{"compound": "MoOCl4 adsorbed on Mo(321) precovered with 7.2 CO per nm²", "system": "1.11 nm² cell", "method": "optB88-vdW//rev-vdW-DF2", "remark": "the same calculation in rev-vdW-DF2 missed its lab check on clean surfaces; the layer rearranges into a higher form than its reference, and a lower one may exist; it may split as it lands", "binding energy to the surface (negative if bound) [eV]": -4.64, "shift in adsorption energy vs. the clean surface (positive if weaker) [eV]": 2.15}
{"compound": "non-crystalline In-Zn oxide of metal composition In:Zn = 5:1", "system": "In atom (bonded to 6 O; 2.73 Å from the defect) at interstitial H (charge +1; as a hydroxyl; nearest metals Zn at 2.4 Å, In at 2.6 Å, In at 2.7 Å, In at 2.8 Å and Zn at 2.8 Å)", "method": "DFT (r2SCAN)", "remark": "such values missed their lab check, which had only other elements; a learned potential made the glass", "¹¹⁵In nuclear quadrupole coupling constant (C_Q) [MHz]": -238, "η (EFG)": 0.50}
{"compound": "wurtzite AlN(0001) film sandwiched between Ti-terminated TiN(111) electrodes under short-circuit conditions", "system": "8 cation planes thick, rock-salt TiN strained to fit the film, abrupt single-domain model, with 2/3 N added for each outermost cation at its top interface, polarized away from the top interface", "method": "PBEsol with a finer k-mesh on r2SCAN+rVV10 geometries", "remark": "the same calculation in HSE06 missed its lab check; an electrode reconstructed", "φBn at the interface where P points from the electrode into the film [eV]": 2.68, "conduction-band offset from the electrode Fermi level (P toward the interface) [eV]": 2.12, "hole barrier height for polarization directed away from the interface [eV]": 1.52, "Φp (P pointing toward the interface) [eV]": 2.08}
{"compound": "the second intermediate in the aqueous cleavage of the Si-N bond of SiF3-NHSiH3 (a cluster model of silicon nitride) by F⁻", "system": "6 further explicit waters, etchant at 1 mol/L, associative path; at this point: adduct", "method": "B3LYP-D4/C-PCM", "Si–N_LG distance (LG: leaving group) [Å]": 1.832, "Si–O bond distance (new bond) [Å]": 1.904, "angle between the newly bound group and the leaving group at the reaction center [deg]": 92}
{"compound": "galena (PbS)", "space_group": "Fm-3m", "system": "interstitial C, with the pure elements as reservoirs", "method": "rev-vdW-DF2 with HSE06 band edges", "remark": "a lower state may be missing; not checked against measurements", "defect formation energy at mid-gap [eV]": 4.36, "most stable charge state with the Fermi level at midgap [e]": 0.00}
{"compound": "rutile (TiO2)", "system": "F_O, net spin 0 μB at charge +1 and 1 μB at charge 0", "method": "hybrid DFT (HSE06)", "remark": "depends on the cell's size; the host also self-traps holes; such barriers missed their lab check, and real ones can be far lower", "classical thermal barrier for hole capture from the 1D configuration-coordinate model, starting charge state 0 [eV]": 1.38}
{"compound": "monoclinic ZrO2", "space_group": "P21/c", "system": "Ta on Zr's site next to interstitial H, charge -1, spin 1/2, about C1 symmetry, nucleus: O with 3 Zr at 2.09 to 2.25 Å, 1 H at 2.17 Å and 1 Ta at 2.17 Å, 2.17 Å from the atom with the most spin", "method": "r2SCAN on HSE06 geometries", "remark": "in a test radical the isotropic part was over 25% off the all-electron value", "¹⁷O isotropic hyperfine coupling constant [MHz]": -0.16, "anisotropic ¹⁷O hyperfine coupling constant b (A∥ = a + 2b) [MHz]": -2.93}
{"compound": "bare Cu(111)", "system": "reaction Ti(NMe2)3* → Ti(NMe2)2* + NMe2* (further dissociation; following Ti(NMe2)4 → Ti(NMe2)3* + NMe2*; the grafted Ti is bonded to three Cu of the surface), 0.88 nm² cell", "method": "r2SCAN+rVV10", "zero-point vibrational energy (ZPVE) correction to the reaction energy [eV]": -0.01}
{"compound": "ordered Hf0.5Zr0.5O2", "space_group": "No. 7", "system": "La_Zr–F_O center, polar orthorhombic phase, Hf and Zr in alternate (001) planes, charge +1, spin 1/2, on the O site with 2 Hf and 1 Zr at a mean 2.11 Å, about C1 symmetry, nucleus: Zr with 7 O at 2.02 to 2.29 Å, 2.12 Å from the atom with the most spin", "method": "r2SCAN on HSE06 geometries", "remark": "a lower, rearranged state exists", "⁹¹Zr quadrupole coupling constant CQ [MHz]": 41.3, "∫(ρ↑ − ρ↓) dV over the atom's Voronoi cell [electrons]": -0.012}
{"compound": "HfO2", "space_group": "Pca21", "system": "C on O's site next to Ta on Hf's site, charge 0, spin 1/2, on the O site with 3 Hf at a mean 2.10 Å, about C1 symmetry, nucleus: O with 3 Hf at 2.04 to 2.14 Å, 2.73 Å from the atom with the most spin", "method": "r2SCAN on HSE06 geometries", "remark": "this charge is never the stable one; the electron may be partly the host's own", "CQ(¹⁷O) [MHz]": 1.66, "∫(ρ↑ − ρ↓) dV over the atom's Voronoi cell [electrons]": 0.040}
{"compound": "the aqueous cleavage of the Ti-N bond of Ti(OH)3-NHTi(OH)3 (a cluster model of the oxidised surface of a nitride of Ti) by water (helped by NH3)", "system": "3 further explicit waters, etchant at 1 mol/L, hydrolysis", "method": "r2SCAN-D4/SMD//B3LYP-D4", "remark": "this method missed its lab check; the change with temperature is unreliable; the metal has fewer neighbors than in many solids, so may react far more easily than its film; the metal may hold too few waters; ωB97M-V's barriers on metals are below measured ones; forms with a further bridge, which can be much lower, were left out", "log10 of the per-bond transition state theory rate in s⁻¹ at 80 °C in 1 M etchant": 11.3}
{"compound": "reaction CH3OH* → CH3* + OH* on Ru(0001) precovered with 2.9 tmm per nm²", "system": "1.02 nm² cell, tmm: trimethylenemethane", "method": "rev-vdW-DF2", "remark": "this method missed its lab check on clean surfaces' barriers; a lower path, on which other bonds change too, may exist; only an estimate, as no saddle converged; it binds differently on the clean surface", "transition-state energy relative to that on the clean surface, both referenced to the gas phase [eV]": 0.67}
{"compound": "amorphous SiO2 with 4.1 OH/nm²", "system": "band of the O-H stretch of hydrogen-bonded OH bonded to Si (one mode per cell) at the reacting site before the step O-H* + O-Hf(OMe)3* → (O)2Hf(OMe)2* + MeOH (earlier: Hf(OMe)4 monomer binds at O-H and loses OMe as MeOH), 1.5 nm² cell", "method": "r2SCAN+rVV10", "remark": "not checked against measurements; one small patch, and a learned potential made the glass", "IR intensity per cell from the dynamic dipole normal to the surface [km/mol]": 3.5}
{"compound": "the gas-phase protolysis SnH3(CH3) + H2 → SnH4 + CH4", "method": "transition-state theory with Eckart tunneling on r2SCAN-D4//ωB97X-D3(BJ)", "remark": "the same calculation in ωB97M-V missed its lab check on rates", "log₁₀ of the second-order rate constant (cm³ molecule⁻¹ s⁻¹) in the infinite-pressure limit at 100 °C": -46.9, "log₁₀ of the second-order rate constant (cm³ molecule⁻¹ s⁻¹) in the infinite-pressure limit at 200 °C": -40.7, "log₁₀ of the second-order rate constant (cm³ molecule⁻¹ s⁻¹) in the infinite-pressure limit at 300 °C": -35.9, "log₁₀ of the second-order rate constant (cm³ molecule⁻¹ s⁻¹) in the infinite-pressure limit at 400 °C": -32.3}
{"compound": "alpha-Al2O3", "space_group": "No. 167", "system": "H_i–Zr_Al center, charge +1, spin 1/2, about C1 symmetry, nucleus: Zr with 1 H at 1.93 Å and 6 O at 1.99 to 2.14 Å, part of the defect, 1.93 Å from the atom with the most spin", "method": "PBEsol on HSE06 geometries", "remark": "this charge is never the stable one; the isotropic part lacks core polarization", "Zr-91 spin-dipolar hyperfine constant A_dip (A∥ = A_iso + 2A_dip) [MHz]": -20.8}
{"compound": "the reaction CH3C(CH)O* → CH3CCH* + O* on Co/Si-terminated CoSi2(110)", "method": "harmonic transition-state theory on rev-vdW-DF2", "remark": "this method missed its lab check on barriers", "log10 of the forward rate constant in s⁻¹ at 200 °C": 8.0, "log10 of the forward rate constant in s⁻¹ at 300 °C": 8.8, "log10 of the forward rate constant in s⁻¹ at 400 °C": 9.4, "log10(k_rev/s⁻¹) at 300 °C, per site at unit coverages": -0.7}
{"compound": "P substituting for Mo at the coincidence interface of tetragonal MoSi2(110) with O-terminated α-quartz SiO2(0001)", "system": "substituting on the most open Mo site, one solute atom per 1.59 nm², matched at 9:7 surface cells, rotated by 19°, SiO2 strained by 4.4% and 4%", "method": "DFT (r2SCAN)", "remark": "not checked against measurements; an idealized interface, with no sites tried inside the SiO2; the partner has distorted", "energy of the segregated solute minus that of the solute on a substitutional site in bulk MoSi2 [eV]": -4.97}
{"compound": "SiHCl3* → SiHCl2* + Cl* on a CoSi(100) slab (Co/Si-terminated) with a preadsorbed Cp coverage of 1.9 nm⁻²", "system": "1.56 nm² cell", "method": "optB88-vdW//rev-vdW-DF2", "remark": "not checked against measurements", "reaction energy at infinite separation of the adsorbed species [eV]": -1.19}
{"compound": "CrSi2", "space_group": "P6222", "system": "(0001) surface, C40 structure, 18.9 Å slab, relaxed in the 1×1 cell, cut between atomic planes 2.10 Å apart, with Cr and Si outermost on both sides, for the Cr atom 0.15 Å below the outermost atom", "method": "DFT (r2SCAN)", "outward displacement from the ideal bulk position [Å]": -0.07, "magnitude of the lateral shift from the unrelaxed bulk position [Å]": 0.00, "net Bader charge [e]": 0.46, "shortest Cr-Si interatomic distance [Å]": 2.401, "site-resolved magnetic moment [Bohr magnetons]": 1.83}
{"compound": "rutile SnO2", "system": "P_O, charge +3, P relaxed off the site, like an interstitial beside a vacancy, no free-carrier scattering, 1e20 defects/cm³, 300 K, relaxation-time approximation", "method": "PBEsol (partly with r2SCAN force constants) + T-matrix and Boltzmann transport", "remark": "the same calculation in r2SCAN missed its lab check on dopants that give free carriers; the defect's scattering is probably a little low", "frequency below which phonons carry 50% of the heat [THz]": 2.7, "cutoff phonon mean free path for 50% accumulation of κ_lat [nm]": 20}
{"compound": "adsorbed Al(CH3)2 on NiAl(110) (mixed Al/Ni termination, PF3 precoverage 3.2 nm⁻²)", "system": "0.94 nm² cell", "method": "r2SCAN+rVV10//rev-vdW-DF2", "remark": "the same calculation in rev-vdW-DF2 missed its lab check on clean surfaces", "formation energy, ΔE_form, using solid Al, CH4 gas and H2 gas as references [eV]": 0.32, "shift in adsorption energy vs. the clean surface (positive if weaker) [eV]": 0.15}
{"compound": "underdense amorphous InGaZnO4 of density 5.53 g/cm³", "system": "O atom (of those within 4 Å) whose 1s level changes most at an O vacancy (charge +2)", "method": "LAK ΔSCF on r2SCAN geometries", "remark": "not checked against measurements; a learned potential made the glass; some sites include a lasting rearrangement of the glass", "1σ scatter in ΔEB(O 1s) over 33 sites [eV]": 0.58}
{"compound": "clean β-Si3N4(0001) slab", "system": "C atom (bonded to 2 H, O and C; C-O 1.45 Å, C-C 1.51 Å; one of 2 alike) of intact adsorbed Si(OEt)4, coverage 0.67 per nm²", "method": "r2SCAN+rVV10", "remark": "the surface is metastable, as it has a lower form; partly dissociated, with a bond stretched by over 18%", "d(C–H) [Å]": 1.09, "z coordinate relative to the highest non-hydrogen atom of the slab without adsorbate [Å]": 2.1}
{"compound": "the gas-phase silylation Ni(CH2CHCH2)Cp + Si2H6 → Ni(SiH3)Cp + SiH3CH2CHCH2", "method": "ωB97M-V//ωB97X-D3(BJ)", "remark": "not checked against measurements", "Gibbs free energy of reaction at 300 °C and 1 bar [kJ/mol]": 26.4, "Gibbs free energy of reaction at 400 °C and 1 bar [kJ/mol]": 21.4}
{"compound": "Si2N2O on Si(001)", "system": "Si dangling bond (backed by three Si, a centre of the Pb family) with added OH near the interface, 0.9 Å into the Si from interface 1", "method": "DFT (r2SCAN)", "remark": "one site in one model; shallow levels aren't counted; a lower structure may be missing; its depth differs with its charge", "stable defect charge state q from VBM to CBM of Si [e]": 0.00}
{"compound": "otherwise hydrogen-covered silicon (110) face", "system": "band of the rock of AsH2 bonded to Ge (mixed with the wag of AsH2 bonded to Ge; one mode per cell) at the reacting site after the step AsH3(g) → AsH2* + H* (at two bonded surface atoms (bare Ge and bare Ge)), 1.3 nm² cell", "method": "DFT-PBEsol", "remark": "not checked against measurements; the product may have lower forms; rough, from few k-points", "sum of the two in-plane components of the infrared intensity per cell [km/mol]": 59}
{"compound": "HfSiO4", "space_group": "No. 141", "system": "Ti_Hf–Al_Si center, charge 0, spin 1/2, about Cs symmetry, nucleus: O with 1 Si at 1.63 Å, 1 Hf at 2.10 Å and 1 Ti at 2.26 Å, 2.7 Å from the atom with the most spin, mean of 2 alike", "method": "hybrid DFT (HSE06)", "integrated p spin density inside the atomic PAW sphere [electrons]": 0.020}
{"compound": "CuAl", "space_group": "No. 12", "system": "V_Cu–F_i center, vacancy on the 4i Cu site whose nearest neighbor is Al at 2.38 Å, cell with β = 125°", "method": "LAK + defect scattering theory", "remark": "not checked against measurements", "direction-averaged residual resistivity per atomic percent in the dilute limit [μΩ cm per at.%]": 16.2}
{"compound": "bare In0.5Ga0.5As(110)", "system": "etch step *Ga + *AsH2 + HBr(g) → *Ga-Br + AsH3(g) (HBr turning AsH2 into AsH3, with its Br going to Ga; once the site has reacted with 2 HBr), 1.46 nm² cell", "method": "RPBE//r2SCAN+rVV10", "remark": "not checked against measurements; a better way to the gas may need less; includes a rearrangement after desorption; the alloy is an ordered stand-in", "E_des of the gaseous product [eV]": -0.68}
{"compound": "wurtzite GaN", "system": "F_i–Mg_Ga center, charge -1, spin 1/2, about Cs symmetry, nucleus: F with 1 Mg at 1.85 Å, part of the defect, 2.18 Å from the atom with the most spin", "method": "r2SCAN on HSE06 geometries", "∫(ρ↑ − ρ↓) dV over the atom's Voronoi cell [electrons]": 0.080}
{"compound": "H loss from adsorbed CH3OH to give CH3O* and H* on Ir(111) after preadsorption of 1.9 C5H5 per nm²", "system": "1.61 nm² cell", "method": "rev-vdW-DF2", "remark": "this method missed its lab check on clean surfaces' barriers; the layer has a lower arrangement that the search missed; it binds differently on the clean surface; the clean surface's cell may differ in width", "transition-state energy relative to that on the clean surface, both referenced to the gas phase [eV]": 0.06}
{"compound": "O vacancy near the amorphous-Al2O3/bixbyite-In2O3(001) interface", "system": "4.0 Å into the amorphous Al2O3 from interface 1, at a site bonded to 3 Al", "method": "hybrid DFT (HSE06)", "remark": "one site in one model; one charge is only metastable; includes a wider rearrangement of the stack; not converged with the cell's size; a lower structure may be missing; this method missed its lab check", "+2/+1 ionization level above the VBM of bixbyite In2O3 [eV]": 4.23, "transition level below conduction band of bixbyite In2O3 (+2/+1) [eV]": -1.63, "trap energy ET − EV for the +2/+1 transition, with respect to the a-Al2O3 valence band [eV]": 4.24, "separation between the amorphous Al2O3 conduction-band edge and the +2/+1 trap level, EC − Et [eV]": 1.19, "+2/0 ionization level above the VBM of bixbyite In2O3 [eV]": 3.65, "transition level below conduction band of bixbyite In2O3 (+2/0) [eV]": -1.04}